DFT results

With LDA, we obtain for tetragonal InGa2PBi2 (#119) (+1.5% equibiaxial strain in (001)) a DOS within ~0.2 eV of E_F of 0.154 states/eV per atom.
With GLLB-SC, we obtain for a sheet of Ga4TeSe2S an electron band mass of 0.23 mₑ.